Computed values

| Formula | System | Method | Remark | Result |
|---|---|---|---|---|
| monoclinic HfO2(001) after fluorination, with 7.6 F atoms/nm² in bridge sites | F atom (bonded to Hf of the surface) of reacted hexafluorobutadiene (split into C4F5 (on Hf and O) and F (on Hf)), adsorption density 0.95 nm⁻² | PBEsol ΔSCF on r²SCAN+rVV10 geometries | not checked against measurements; one of several forms of this termination; the surface is metastable, as it has a lower form; other products may be lower | F 1s CLS relative to the F atom bonded to C in gas-phase C4F6, d(F–C) 1.35 Å -3.91 eV |
| bare bixbyite In2O3(111) | F atom (in F5Mo; bonded to Mo, and to In of the surface; F-Mo 2.07 Å, F-surface In 2.17 Å) of reacted MoF6 (split into F5MoO (with O from the slab, on In) and F (on In)), coverage 0.56 per nm² | r²SCAN ΔSCF on r²SCAN+rVV10 geometries | not checked against measurements; other products may be lower | chemical shift ΔE_b of the fluorine 1s binding energy relative to fluorine bonded to molybdenum in MoF6 vapour -2.97 eV; initial-state contribution to the F 1s core-level shift relative to F bonded to Mo in gas-phase MoF6 -2.07 eV; core-hole screening part of the F 1s CLS relative to F bonded to Mo in an isolated MoF6 molecule -0.90 eV |
| hydroxylated (0001) surface of wurtzite ZnO with 5.6 bridging OH groups per nm² | F atom (in ClF2; bonded to Cl; accepting an H bond from O) of reacted ClF3 (split into ClF2 (on O and Zn) and F (on Zn)), adsorption density 0.92 nm⁻² | PBEsol ΔSCF on r²SCAN+rVV10 geometries | not checked against measurements; the slab has an unscreened polarization field; other products may be lower; less sure, as electrons probably drifted into a level that the hole pulls down | F 1s binding energy shift with respect to the mean F bonded to Cl in the free ClF3 molecule (3 atoms) -5.15 eV |